Calculated properties

r2SCAN+rVV10 with dielectric-dependent hybrid r2SCAN band edges run on P-4m2 HgCdTe2(001) [zincblende (100)] on I-42d AgInTe2(001) (remark: not checked against measurements) finished: valence offset (film less substrate) = -0.13 eV, conduction offset (film less substrate) = -0.56 eV
r2SCAN+rVV10 run on AgGaTe₂(110) [I4̄2d]/AgAlTe₂(110) [I4̄2d] (remark: not checked against measurements) finished: valence offset (film less substrate) = 0.25 eV, conduction offset (film less substrate) = -0.72 eV
HSE06 run on ZnSiAs₂(100) [I4̄2d]/ZnSnP₂(100) [I4̄2d], coincidence cell 3 (remark: not checked against measurements) finished: valence offset (film less substrate) = 0.16 eV, conduction offset (film less substrate) = 0.14 eV
r2SCAN+rVV10 with HSE06 band edges run on P21 HfZrO4(001) [ferroelectric hafnia (100)] on P2/c ScTaO4(010) finished: valence offset (film less substrate) = 0.20 eV, conduction offset (film less substrate) = 0.12 eV
r2SCAN+rVV10 with HSE06 band edges run on Cm AlGa3N4(010) [wurtzite (11-20)] on F-43m SiGe(110) finished: valence offset (film less substrate) = -2.10 eV, conduction offset (film less substrate) = 0.63 eV
r2SCAN+rVV10 with HSE06 band edges run on KNdS₂(0001) [R3̄m]/Ag₃PS₄(010) [Pmn2₁] (remark: 4f levels left out) finished: valence offset (film less substrate) = 1.89 eV, conduction offset (film less substrate) = 2.67 eV
r2SCAN+rVV10 run on AgAlSe₂(101) [I4̄2d]/CuInSe₂(101) [I4̄2d] (remark: not checked against measurements) finished: valence offset (film less substrate) = -0.91 eV, conduction offset (film less substrate) = 0.85 eV
r2SCAN+rVV10 with HSE06 band edges run on AlGaAs₂(100) [P4̄m2] [zincblende (110)]/GaP(110) [F4̄3m] (remark: not checked against measurements) finished: valence offset (film less substrate) = 0.31 eV, conduction offset (film less substrate) = -0.15 eV
r2SCAN+rVV10 with HSE06 band edges run on BaMoO₄(101) [I4₁/a]/MgF₂(101) [P4₂/mnm] finished: valence offset (film less substrate) = 1.73 eV, conduction offset (film less substrate) = -2.38 eV
r2SCAN+rVV10 with HSE06 band edges run on K₂SiF₆(111) [Fm3̄m]/In₆WO₁₂(0001) [R3̄] finished: valence offset (film less substrate) = -2.14 eV, conduction offset (film less substrate) = 4.34 eV
r2SCAN+rVV10 with HSE06 band edges run on MoTe₂(0001) [P6₃/mmc]/Sr₃P₂O₈(0001) [R3̄m] finished: valence offset (film less substrate) = 0.71 eV, conduction offset (film less substrate) = -5.61 eV
r2SCAN+rVV10 with HSE06 band edges run on Pmn21 Cu2MgSiSe4(010) on P-3m1 CaZn2As2(10-11) finished: valence offset (film less substrate) = -1.31 eV, conduction offset (film less substrate) = -0.41 eV